First-principles data

We ran DFT-PBEsol on the (100) face of TaCo4Al3 in I4/mmm, #139 (d_slab = 10.2 Å) and found that its magnetic moment per atom is 0.00 μ_B/atom.